Calculated properties

PBE0-D3(BJ) run on the gas-phase reaction Mo(NtBu)2(NMe2)2 → Mo(NtBu)2(NMe2) + NMe2 finished: Mo-N distance to the leaving ligand in the reactant = 1.960 Å, total Wiberg-Mayer bond order to the leaving ligand = 0.86, relaxed force constant of the bond that breaks = 337 N/m, Bader charge on the leaving ligand in the reactant = -0.46 e, electronic dissociation energy to unrelaxed fragments = 332 kJ/mol